At the r2SCAN meta-GGA level, Si at the B position (site 2 of 4) in ordered Ga0.75Al0.25BN2 (P3m1) (8.33% Si doping) (remark: doubtful) shows a total spin magnetic moment of the cell of 0.108 Bohr magnetons and a maximum atom-resolved spin moment of 0.007 Bohr magnetons. At the HSE06 hybrid DFT level, Cu2Ni3Co (P-3m1) shows a net magnetic moment μ of 0.69 Bohr magnetons per atom.